| Compound | Symmetry | Method | Result |
|---|---|---|---|
| WFrF$_6$ | #15 | r2SCAN+U | mean Bader basin volume (Fr) 40.4 Å³; mean Bader basin volume (W) 9.5 Å³; mean Bader basin volume (F) 17.2 Å³ |
| PtPd$_8$Nb$_2$ | #12 | DFT (r2SCAN) | electrons per atom (filled shells, Nb 4d) 4.0; band centre from the Fermi level (filled shells, Nb 4d) -3.16 eV; electrons per atom (filled shells, Pd 4d) 9.2; band centre from the Fermi level (filled shells, Pd 4d) -3.09 eV; electrons per atom (filled shells, Pt 5d) 8.9; band centre from the Fermi level (filled shells, Pt 5d) -3.76 eV |
| In$_3$Nb$_2$Ti$_3$ | #71 | DFT (r2SCAN) | plasma frequency 2.42 eV; rms Fermi velocity 2.67 ×10⁵ m/s; resistivity times mean free path 24.1 ×10⁻¹⁶ Ω m²; lowest plasma frequency 1.83 eV; highest plasma frequency 3.27 eV; resistivity times mean free path along best axis 13.7 ×10⁻¹⁶ Ω m² |
| Y3Pd7Au2 | R-3m | DFT (r2SCAN) | states at the Fermi level 0.41 per eV per atom |